{"formula": "reaction Ti(N(CH3)2)2Cp(NH)* → Ti(N(CH3)2)2(Cp)* + NH* on N/Ti-terminated TiN(100)", "xc": "rev-vdW-DF2", "remark": "this method puts whole depositions too far uphill", "reaction energy (each species adsorbed separately) [eV]": 0.79}
{"formula": "La,Ge-codoped m-ZrO₂ (P21/c), 6.25% La and 3.12% Ge per cation site, compensating V_O on 1.56% of O sites", "case": "σ = 0, single SQS configuration, Zr₂₉La₂GeO₆₃", "xc": "r²SCAN", "remark": "not checked against measurements", "shortest edge of the pseudocubic cell [Å]": 5.205, "middle edge of the pseudocubic cell [Å]": 5.234, "longest edge of the pseudocubic cell [Å]": 5.377}
{"formula": "amorphous InGaZnO₄ quenched at 270 K/ps", "case": "O atom (bonded to 1 In, 1 Ga and 1 Zn; 2.93 Å from the defect) at interstitial H (charge -1; as H on metal; nearest metals Ga at 1.6 Å, Zn at 3.0 Å, In at 3.0 Å, Zn at 3.1 Å and Ga at 3.2 Å)", "xc": "LAK on r²SCAN geometries", "remark": "such values missed their lab check; a learned potential made the glass; usually not the lowest form at this charge; includes a lasting rearrangement of the glass", "quadrupole coupling C_Q of ¹⁷O [MHz]": 4.49}
{"formula": "aqueous-phase reaction in which H₂O₂ oxidizes the Ge-H bond of a GeH₂(SiH₃)-H cluster used to model SiGe", "case": "concerted oxidation with 3 additional explicit waters, etchant concentration 1 mol L⁻¹", "xc": "ωB97M-V/C-PCM//B3LYP-D4", "remark": "this method missed its lab check; B3LYP-D4 and ωB97M-V disagree, so the saddle may be misplaced; probably too high, as this functional overestimates saddles with a long O-O bond; ωB97M-V's barriers for Ge and SiGe are far above those from measured etch rates", "Gibbs energy barrier at 25 °C (largest rise from the reactants or any minimum reached first) [kJ/mol]": 175.1, "log10 of the Eyring rate per bond in s⁻¹ (25 °C, 1 mol/L of etchant)": -17.9}
{"formula": "acetic acid adsorbed on β-Si3N4(0001) with 6.0 OH and 6.0 NH per nm²", "case": "undissociated, 0.67 molecules/nm²", "xc": "HSE06-D3//r²SCAN+rVV10", "remark": "not checked against measurements; the surface is metastable, as it has a lower form", "adsorption energy (negative if bound) [eV]": -0.79}
{"formula": "fluorinated α-Al2O3(0001), with 15.3 bridging F per nm²", "case": "etch step *AlF3 + *O + HF(g) + H2O(g) → *AlF3-F + *O-H + H2O(g) (HF splitting its H-F bond over AlF3 and O, with H2O as the proton's relay), 1.37 nm² surface cell", "xc": "r²SCAN+rVV10", "remark": "not checked against measurements; a lower path may exist; a surface atom is also pulled from its site", "activation barrier (from the adsorbed state) [eV]": 3.06, "transition-state energy (relative to the separated reactants) [eV]": 2.30, "reverse barrier (from the adsorbed products) [eV]": 2.96}
{"formula": "Al(CH₃)₂F on the mixed aluminum/iridium-terminated IrAl (110) surface", "xc": "detailed balance with unit sticking on RPBE//rev-vdW-DF2", "remark": "the same calculation in rev-vdW-DF2 missed its lab check on binding energies", "log10 of the desorption rate constant in s⁻¹ (200 °C)": 7.9, "log10 of the desorption rate constant in s⁻¹ (300 °C)": 9.8, "log10 of the desorption rate constant in s⁻¹ (400 °C)": 11.0}
{"formula": "gaseous W(CO)5(PH3)⁻", "case": "doublet, anion of: pentacarbonyl(phosphine)tungsten", "xc": "ωB97X-D3(BJ)", "remark": "the ion is at best metastable", "Hirshfeld charge on the W atom [e]": -0.06, "least positive Hirshfeld charge on one carbonyl ligand [e]": -0.21, "most positive Hirshfeld charge on one carbonyl ligand [e]": -0.16, "Hirshfeld charge on the phosphine ligand [e]": 0.04, "Hirshfeld spin population on the W atom": 0.02, "lowest Hirshfeld spin population on one carbonyl ligand": -0.03}
{"formula": "gas-phase reaction VBr4 + H2O → VBr3(OH) + HBr", "xc": "transition-state theory on ωB97M-V//PBE0-D3(BJ)", "remark": "not checked against measurements; the barrier from the reactants' complex may be much higher", "log10 of the rate per molecule in s⁻¹ under 100 Pa of the co-reactant (200 °C)": -1.8, "log10 of the rate per molecule in s⁻¹ under 100 Pa of the co-reactant (300 °C)": -0.9, "log10 of the rate per molecule in s⁻¹ under 100 Pa of the co-reactant (400 °C)": -0.3}
{"formula": "Si2Cl6 adsorbed on bare Ir(111)", "case": "coverage 0.98 per nm², intact", "xc": "r²SCAN+rVV10", "remark": "at best metastable, as a reacted form is lower in r2SCAN+rVV10", "net Bader charge on the adsorbate [e]": -0.01, "work function change on adsorption [eV]": -0.52}
{"formula": "gas-phase dissociation GaH2(OtBu) → GaH(OtBu) + H", "xc": "PBE0-D3(BJ)//ωB97X-D3(BJ)", "remark": "not checked against measurements", "bond dissociation energy at 0 K [eV]": 3.18}
{"formula": "AlN", "sg": "P63mc", "case": "recoiling N atom, wurtzite structure, bonded to 4 Al, 192-atom cell at 0 K, kicked about 3° off the line of one of its bonds, away from that neighbour, 68° from pointing at a bonded neighbour, 106° from the c axis, on a line that passes 1.4 Å from the N atom 4.1 Å ahead, one trajectory after a recoil of 22.6 eV", "xc": "r²SCAN molecular dynamics", "distance of the struck atom from its site (at 2.55 fs) [Å]": 0.45, "distance of the struck atom from its site (at 3.83 fs) [Å]": 0.66, "distance of the struck atom from its site (at 5.14 fs) [Å]": 0.87, "distance of the struck atom from its site (at 7.88 fs) [Å]": 1.30, "distance of the struck atom from its site (at 11.63 fs) [Å]": 1.80, "distance of the struck atom from its site (at 17.96 fs) [Å]": 2.53}
{"formula": "amorphous Ga-Zn-O with Ga:Zn = 1:5", "case": "12 Ga atoms, defect-free quenched configuration #1", "xc": "r²SCAN", "remark": "not checked against measurements; a learned potential made the glass", "mean initial-state Ga 1s binding-energy shift (of the 11 bonded to 4 O, relative to the mean of all) [eV]": 0.01}
{"formula": "MoNCl adsorbed on Mo/N-terminated β-Mo2N(001)", "xc": "r²SCAN+rVV10//rev-vdW-DF2", "remark": "the same calculation in rev-vdW-DF2 missed its lab check", "formation energy (against Mo(s), HCl(g), NH3(g) and H2(g)) [eV]": -1.30}
{"formula": "tetragonal (P42/nmc) phase of HfO₂ doped with Mg on 3.12% of cation sites, with 1.56% of the O sites vacant for charge compensation", "case": "in-plane lattice fixed to the polar phase's (111) plane at -3% biaxial strain, most stable orientation of this phase, one Hf₃₁MgO₆₃ special quasirandom structure", "xc": "HSE06 on r²SCAN+rVV10 geometries", "remark": "not checked against measurements; the tetragonal cell is distorted, and is tetragonal only on average", "theoretical band gap (counting any defect levels) [eV]": 5.40}
{"formula": "solid Ta(C9H20N3)(NMe2)4 (C9H20N3 has SMILES CCN=C([N-]C(C)(C)C)N(C)C)", "case": "P21/c molecular crystal with 4 formula units in the primitive unit cell", "xc": "rev-vdW-DF2", "remark": "this method missed its lab check on differences between like compounds; this functional's sublimation energies depend on the pseudopotentials", "static sublimation energy (no vibrations) [kJ/mol]": 126.0, "sublimation enthalpy at 298 K [kJ/mol]": 123.3, "energy to separate the crystal into unrelaxed molecules [kJ/mol]": 129.6, "energy change of a free molecule on relaxing from its shape in the crystal [kJ/mol]": -3.6}
{"formula": "surface reaction HI* + O* → OH* + I* on the Al/Rh-terminated RhAl(110) surface", "xc": "r²SCAN+rVV10//rev-vdW-DF2", "remark": "the same calculation in rev-vdW-DF2 missed its lab check; the top lies below the separated reactants or products", "activation barrier from the separately adsorbed reactants [eV]": -0.05}
{"formula": "EtSH adsorbed on amorphous HfO2 with 6.7 F per nm²", "case": "coverage 0.84 per nm², intact", "xc": "r²SCAN+rVV10", "remark": "one small patch, and a learned potential made the glass; the surface is metastable, as it has a lower form", "shortest bond from adsorbate S to surface Hf [Å]": 2.77, "largest change in S-C bond length on adsorption [Å]": 0.014}
{"formula": "HfZrO₄", "sg": "Pc, monoclinic", "case": "Mg_Hf center, polar o-phase, (001) planes stacked Hf/Zr/Hf/Zr, q = -1, spin state S = 1/2, local symmetry ~C1", "xc": "DD-PBE0 on HSE06 geometries", "net spin on all the Hf atoms [electrons]": -0.01, "net spin on all the Mg atoms [electrons]": 0.00, "net spin on all the O atoms [electrons]": 1.03, "net spin on all the Zr atoms [electrons]": -0.02}
{"formula": "amorphous In-Ga-Zn-O (In:Ga:Zn = 2:1:1)", "case": "O atom (bonded to 1 In, 1 Ga and 1 Zn; 3.67 Å from the defect) at an O vacancy holding one H (charge +1; as H on metal; the missing O was bonded to 1 In, 1 Ga and 1 Zn; nearest metals Ga at 1.7 Å, Zn at 2.1 Å, In at 2.1 Å, In at 3.6 Å and In at 3.8 Å)", "xc": "r²SCAN", "remark": "not checked against measurements; a learned potential made the glass; without the cell's charged background, about 0.2 eV higher per unit of positive charge; with the core hole its sign may differ", "initial-state O 1s binding-energy shift (relative to its element's mean in the defect-free film) [eV]": -0.17, "initial-state O 1s binding-energy shift (relative to the same atom without the defect) [eV]": 0.10}
{"formula": "gas-phase reaction [ZnH(OtBu)]2 → 2 ZnH(OtBu)", "xc": "a collision-limit estimate on r²SCAN-D4//PBE0-D3(BJ)", "remark": "not checked against measurements", "log10 of an upper bound on the high-pressure rate constant in s⁻¹ (200 °C)": 0.7, "log10 of an upper bound on the high-pressure rate constant in s⁻¹ (300 °C)": 3.9, "log10 of an upper bound on the high-pressure rate constant in s⁻¹ (400 °C)": 6.2}
{"formula": "NO adsorbed on W(110)", "xc": "detailed balance with unit sticking on r²SCAN+rVV10//rev-vdW-DF2", "remark": "the same calculation in rev-vdW-DF2 missed its lab check on binding energies; some starts fell apart, so it may be short-lived", "log10 of the desorption rate constant in s⁻¹ (200 °C)": -24.6, "log10 of the desorption rate constant in s⁻¹ (300 °C)": -17.3, "log10 of the desorption rate constant in s⁻¹ (400 °C)": -12.3}
{"formula": "*SiCl₂CH₃ → *SiClCH₃ + *Cl on CoSi₂(111) (Si-terminated)", "xc": "r²SCAN+rVV10//rev-vdW-DF2", "remark": "not checked against measurements", "reaction energy (each species adsorbed separately) [eV]": -0.16}
{"formula": "indium-doped HfO₂ in the polar Pca2_1 phase, In on 6.25% of cation sites with compensating V_O on 1.56% of O sites", "case": "(001) film, 0% epitaxial strain, one Hf₃₀In₂O₆₃ SQS supercell", "xc": "r²SCAN+rVV10", "mean Bader charge of In [e]": 2.01, "mean Bader charge of Hf [e]": 2.73, "mean Bader charge of O [e]": -1.36}
{"formula": "the aqueous conversion of [Co(C3H5O3)(H2O)5]⁺ (octahedral, quartet, ligand bound by 1 carboxyl O, protonated at alcohol O) to [Co(C3H5O3)(H2O)3]⁺ (trigonal bipyramidal, quartet, ligand bound by 1 alcohol OH and 1 carboxyl O, protonated at coordinated alcohol O)", "case": "balanced by liquid water; ligand, in any protonation state: L-lactate", "xc": "r²SCAN-D4/SMD//B3LYP-D4 with no outer waters", "remark": "not checked against measurements", "standard Gibbs energy change at 25 °C [kJ/mol]": 10.9}
{"formula": "α-cristobalite SiO₂(101) with 4.9 Q3 silanols (single Si-OH) per nm²", "case": "reaction O-Mo(NtBu)2(NMe2)* + NH3 → O-Mo(NtBu)2(NH2)* + HNMe2 (co-reactant's ligand exchange; following O-H* + Mo(NtBu)2(NMe2)2 → O-Mo(NtBu)2(NMe2)* + HNMe2; the grafted Mo is bonded to one O of the surface), 1.63 nm² surface cell", "xc": "r²SCAN+rVV10", "remark": "this method missed its lab check on barriers; a higher saddle may lie on the way; a lower path may exist", "activation barrier (from the adsorbed state) [eV]": 1.09, "transition-state energy (relative to the separated reactants) [eV]": 0.42, "reverse barrier (from the adsorbed products) [eV]": 0.74}
{"formula": "gas-phase reaction SiMe(NMe2)3 → Si(NMe2)3 + Me", "xc": "a collision-limit estimate on ωB97M(2)//PBE0-D3(BJ)", "remark": "not checked against measurements", "log10 of an upper bound on the high-pressure rate constant in s⁻¹ (200 °C)": -24.1, "log10 of an upper bound on the high-pressure rate constant in s⁻¹ (300 °C)": -16.5, "log10 of an upper bound on the high-pressure rate constant in s⁻¹ (400 °C)": -11.2}
{"formula": "bulk InAs (F-43m) in which 1.56% of the arsenic sites are occupied by germanium (impurity density 2.8×10²⁰ cm⁻³)", "case": "neutral dopant repeated periodically, cell clamped at the dopant-free r2SCAN+rVV10 lattice, SO coupling ignored", "xc": "LAK on r²SCAN geometries", "remark": "the same calculation in HSE06 missed its lab check", "theoretical change in the band gap (undoped host with as many holes in jellium) [eV]": 0.002, "rise of the absorption edge (undoped host with as many holes in jellium) [eV]": 0.242, "optical effective mass (undoped host with as many holes in jellium) [m_e]": 0.483, "unscreened plasma energy (undoped host with as many holes in jellium) [eV]": 0.890}
{"formula": "C", "sg": "Fd3̄m, cubic", "case": "Ti_C center, charge -1, spin 1/2, about D2d symmetry, nucleus: Ti with 12 C at 1.85 to 2.58 Å, part of the defect and with the most spin", "xc": "DD-PBE0 on HSE06 geometries", "remark": "not checked against measurements", "quadrupole coupling eQVzz/h of ⁴⁷Ti [MHz]": 25.3}
{"formula": "amorphous In-Ga-Zn-O (In:Ga:Zn = 2:1:3)", "case": "In atom (bonded to 6 O at 2.05 to 2.38 Å), defect-free quenched configuration #1", "xc": "r²SCAN with semicore states", "remark": "such values missed their lab check, which had only other elements; a learned potential made the glass; the sign means little, as η is near 1", "quadrupole coupling C_Q of ¹¹⁵In [MHz]": -327}
{"formula": "amorphous Ga-Zn oxide (Ga:Zn = 5:1)", "case": "O atom (bonded to 3 Ga; 2.76 Å from the defect) at interstitial H (charge -1; as H on metal; nearest metals Ga at 1.6 Å, Ga at 2.5 Å, Ga at 2.8 Å, Ga at 3.0 Å and Ga at 3.3 Å)", "xc": "HSE06 on r²SCAN geometries", "remark": "such values missed their lab check; a learned potential made the glass; usually not the lowest form at this charge", "quadrupole coupling C_Q of ¹⁷O [MHz]": 5.56}
{"formula": "a-Ta₂O₅ slab with 4.7 surface OH per nm²", "case": "MoOF4 adsorbed, surface cell area 1.27 nm², p = 10 Pa", "xc": "transition-state theory on HSE06-D3(BJ)//r²SCAN+rVV10", "remark": "not checked against measurements; includes a surface proton's move; one patch of a glass that a learned potential made; the slab has a lower form", "log10 of the equilibrium fractional coverage by the intact molecule, ignoring reactions (250 °C)": 0.0}